DFT results

amorphous Na2Si2O5, reaction Na-O + H2 → Na-H + H-O of one molecule with one Na-O bond, at one 2.23 Å bond picked as typical, with the attacked Na bonded to 5 O, and the leaving O to 1 Si and 3 Na at angles of 97°, 97° and 134° to the bond by r2SCAN+rVV10 (remark: this method missed its lab check on reaction energies; a learned potential made the glass; other bonds change too; the search is unsure in glasses with a metal; the attacked bond doesn't fully break) → Gibbs energy of reaction Δ$_{r}$G (25 °C, all partial pressures 1 bar) 2.08 eV, Gibbs energy of reaction Δ$_{r}$G (400 °C, all partial pressures 1 bar) 2.56 eV, Gibbs energy of reaction Δ$_{r}$G (900 °C, all partial pressures 1 bar) 3.19 eV
amorphous silicon oxycarbide with 9% C and no H (modelled as Si42C10O64), reaction Si-O + CH3OH → Si-OCH3 + H-O of one molecule with one Si-O bond, at one 1.68 Å bond picked for a low product, with the attacked Si bonded to 3 O and 1 C, and the leaving O to 2 Si at an angle of 125° to the bond by r2SCAN+rVV10 (remark: this method missed its lab check on reaction energies; the glass is a bond-switching model) → Gibbs energy of reaction Δ$_{r}$G (25 °C, all partial pressures 1 bar) -1.21 eV, Gibbs energy of reaction Δ$_{r}$G (400 °C, all partial pressures 1 bar) -0.57 eV, Gibbs energy of reaction Δ$_{r}$G (900 °C, all partial pressures 1 bar) 0.24 eV
amorphous phase of HfSiO$_{4}$, reaction Si-O + H2S → Si-SH + H-O of one molecule with one Si-O bond, at one 1.63 Å bond picked for a low transition state, with the attacked Si bonded to 4 O, and the leaving O to 1 Si and 1 Hf at an angle of 121° to the bond by r2SCAN+rVV10 (remark: this method missed its lab check on reaction energies; a learned potential made the glass; other bonds change too; the search is unsure in glasses with a metal) → Gibbs energy of reaction Δ$_{r}$G (25 °C, all partial pressures 1 bar) 0.83 eV, Gibbs energy of reaction Δ$_{r}$G (400 °C, all partial pressures 1 bar) 1.44 eV, Gibbs energy of reaction Δ$_{r}$G (900 °C, all partial pressures 1 bar) 2.19 eV
borosilicate glass with four B to 15 Si (modelled as Si30B8O72), reaction Si-O + H2 → Si-H + H-O of one molecule with one Si-O bond, at one 1.63 Å bond picked as typical, with the attacked Si bonded to 4 O, and the leaving O to 2 Si at an angle of 126° to the bond by r2SCAN+rVV10 (remark: this method missed its lab check on reaction energies; the glass is a bond-switching model) → Gibbs energy of reaction Δ$_{r}$G (25 °C, all partial pressures 1 bar) 2.06 eV, Gibbs energy of reaction Δ$_{r}$G (400 °C, all partial pressures 1 bar) 2.53 eV, Gibbs energy of reaction Δ$_{r}$G (900 °C, all partial pressures 1 bar) 3.16 eV
amorphous phase of Y$_{2}$O$_{3}$, reaction Y-O + HBr → Y-Br + H-O of one molecule with one Y-O bond, at one 2.21 Å bond picked as typical, with the attacked Y bonded to 6 O, and the leaving O to 4 Y at angles of 100°, 104° and 123° to the bond by r2SCAN+rVV10 (remark: this method missed its lab check on reaction energies; a learned potential made the glass; other bonds change too; the search is unsure in glasses with a metal; the molecule falls apart with no barrier; the attacked bond doesn't fully break) → Gibbs energy of reaction Δ$_{r}$G (25 °C, all partial pressures 1 bar) 0.35 eV, Gibbs energy of reaction Δ$_{r}$G (400 °C, all partial pressures 1 bar) 0.97 eV, Gibbs energy of reaction Δ$_{r}$G (900 °C, all partial pressures 1 bar) 1.77 eV
amorphous LaAlO3, reaction Al-O + H2 → Al-H + H-O of one molecule with one Al-O bond, at one 1.76 Å bond picked for a low transition state, with the attacked Al bonded to 4 O, and the leaving O to 1 Al and 3 La at angles of 84°, 123° and 131° to the bond by r2SCAN+rVV10 (remark: this method missed its lab check on reaction energies; a learned potential made the glass; other bonds change too; the search is unsure in glasses with a metal; the attacked bond doesn't fully break) → Gibbs energy of reaction Δ$_{r}$G (25 °C, all partial pressures 1 bar) 0.85 eV, Gibbs energy of reaction Δ$_{r}$G (400 °C, all partial pressures 1 bar) 1.36 eV, Gibbs energy of reaction Δ$_{r}$G (900 °C, all partial pressures 1 bar) 2.04 eV